Calculated properties

SnSi2O6 (space group C222); r2SCAN; conduction-band effective mass 0.62 m₀
MgCdGe2As4 (space group I-4), neutral Cd vacancy, 32-atom cell; TPSS; theoretical maximum gap around the Fermi energy 0.385 eV; theoretical energy separation between the highest filled and lowest empty states 0.000 eV
MgTiO3, neutral Mg antisite on the Ti site (Mg_Ti) in a sheet, 30-site supercell, all Δμ = 0 relative to the elemental phases; r2SCAN; ΔE_f 7.2 eV
B2 AuZn (110) (space group Pm-3m), thickness t = 6.7 Å; PBE; E_surf 0.7 J/m²